Simulation summary

formula; case; theory; remark; parent-crystal ΔE vs. bulk monoclinic (P21/c) [meV per cation]
isolated slab with 4 metal-atom layers built from bulk Fm-3m ZrO₂ in the (100) orientation; bare surfaces; PBEsol on r²SCAN+rVV10 geometries; not checked against measurements; 143.3
freestanding HfO₂ membrane with (112) faces and 8 cation layers, derived from the tetragonal P42/nmc polymorph; planes indexed using lattice constants 3.6, 3.6, 5.2 Å, after adsorption of 2 H₂O on each face of the 36 Å² cell; one-shot HSE06 on r²SCAN+rVV10 orbitals and geometries; not checked against measurements; 155.5
a free-standing (010) film of 6 cation layers cut from polar orthorhombic (Pca21) Hf0.5Zr0.5O2; polar axis c, Hf and Zr in alternate planes, with 2 × (O replaced by 2 F) on each face per 27 Å² cell; PBEsol on r²SCAN+rVV10 geometries; not checked against measurements; 55.2